Computed values

Q: What does HSEsol give for marcasite-type RuTe2?
A: The computed lowest direct band-gap energy E_dir is 1.679 eV.

Q: What does LAK give for rhombohedral Ti2Zr2HfN5 (No. 160) (+0.75% biaxial strain in the (0001) plane)?
A: The electronic density of states near the Fermi level (within about 0.2 eV) is 0.368 states/eV per atom.

Task: estimate the PBEsol result for rhombohedral ordered Mg0.5Zn0.5Te (No. 160) (-1.5% uniaxial strain along [11-20], other dimensions held).
Answer: total energy per atom referenced to zero strain 1.562 meV per atom and axial stress under uniaxial loading (tensile positive) -1.039 GPa

Q: What does SevenNet-0 (machine-learned potential) give for tetragonal TiPbO2Se (No. 123)?
A: The G_VRH is 51.53 GPa, the polycrystalline Young's modulus (Hill) is 134.9 GPa, the C11 is 250.1 GPa, the C12 is 139.7 GPa, the C13 is 51.24 GPa and the C33 is 147.9 GPa.